| Crystal | Space group | Theory | r2SCAN momentum separation of the Weyl points (WPs) lying closest to E<sub>F</sub> [Å⁻¹] |
|---|---|---|---|
| HfMoC2 | R3m | r²SCAN with spin-orbit coupling | 0.00 |